Computed values

ωB97X-D3(BJ) gives the gas-phase ligand-exchange reaction ZrF4 + BCl3 → ZrClF3 + BCl2F a Zr-Cl distance (new bond in the first product) of 2.34 Å, a Zr-Cl Mayer bond order (new bond in the first product) of 1.04, a Hirshfeld charge on the Zr in the first product of 0.96 e, a B-F distance (new bond in the second product) of 1.32 Å, a B-F Mayer bond order (new bond in the second product) of 1.27 and a Hirshfeld charge on the B in the second product of 0.25 e.